Calculated properties

According to DFT-PBEsol, Ta diffusion along the (11-23)[1-100] symmetric tilt grain boundary in hcp Ru (remark: the same calculation in r2SCAN missed its lab check; may depend on the cell's width) has a Q along [1-100] (formation + migration) of 3.40 eV, a Q along [11-2-2] (formation + migration) of 3.40 eV, an activation energy in the easiest direction minus the bulk value of -1.96 eV and a segregation-corrected activation energy difference, Qgb + E_seg − Q_bulk (easiest direction) of -2.88 eV.
At the DFT-PBEsol level, phosphorus diffusion along the Σ11 (113)[1-10] symmetric tilt grain boundary in face-centered cubic rhodium (remark: the same calculation in r2SCAN missed its lab check) shows a Q along [1-10] (formation + migration) of 2.37 eV, a Q along [33-2] (formation + migration) of 2.68 eV, an activation energy in the easiest direction minus the bulk value of -0.14 eV and a segregation-corrected activation energy difference, Qgb + E_seg − Q_bulk (easiest direction) of -0.78 eV.